Simulation summary

Calculations on WC-type molybdenum phosphide with phonons alone in PBEsol, at 300 K yield a 300 K mean free path of conduction electrons of 11.3 nm.

With phonons alone in PBEsol, at 300 K, we obtain for D019 yttrium trialuminide (P63/mmc) a 300 K mean free path of conduction electrons of 9.9 nm.

With phonons alone in r²SCAN, at 300 K, we obtain for Pd6Ag5Ga (Immm) a 300 K mean free path of conduction electrons of 46.8 nm and a resistivity due to phonon scattering at 300 K, calculated with the r2SCAN functional and any correction for spin-orbit interaction of 3.49 μΩ·cm.

Calculations on B2 Mo1 Ta2 (P4/mbm) with the Boltzmann equation for a metal (on r²SCAN's electron-phonon coupling, with PBEsol's spin-orbit correction) yield a 300 K mean free path of conduction electrons of 13.4 nm, a phonon contribution to the electrical resistivity at 300 K of 21.70 μΩ·cm, a r2SCAN resistivity of a square wire of width 8 nm at 300 K, including any spin-orbit correction of 30.0 μΩ·cm, an electron transport relaxation time τtr at 300 K (Drude model, r2SCAN, incl. any SOC correction) of 24.1 fs, a maximum-to-minimum directional resistivity ratio from r2SCAN with any spin-orbit coupling correction of 1.66 and a ρph(300 K) along the best-conducting direction (r2SCAN, SOC-corrected where applicable) of 15.95 μΩ·cm.